First-principles data

Calculations on SrPtGe3 (space group I4mm) (+1.2% uniaxial strain along [001]) with r2SCAN meta-GGA yield a mean transverse normal strain of -0.436 %. Calculations on CdSe (cadmium(II) selenide) (space group P4₂/mnm) with DFT (PBEsol) (remark: without LO-TO splitting) yield a maximum zone-center phonon frequency (no LO-TO splitting) of 196 cm^-1. With r²SCAN+rVV10, we obtain for Cu₄SiGeS₆ (space group Cm) (remark: doubtful: the gap is so narrow that the bands may be crossed or inverted) a calculated minimum direct band gap of 0.112 eV. Calculations on RbNa₂BN₂ (space group I4/mmm) with PET-OMAD-S (machine-learned potential) yield an E_f of -0.5 eV atom⁻¹. With WC, we obtain for LiZrPtIn intermetallic (space group F4̄3m) an average electron effective mass of 1.36 m₀. Calculations on L12 TaRh3 (space group Pm-3m) with r²SCAN+SOC yield an E_f of -0.6 eV atom⁻¹. With MS-PBEl, we obtain for ordered In₀.₆Al₀.₄As (space group I4̄m2) (in the In₃Al₂P₅ lattice) a calculated electronic band gap of 1.1 eV. Calculations on Be₂Cd₂STe₃ (space group Pmm2) with GLLB-SC yield a calculated minimum direct band gap of 1.969 eV.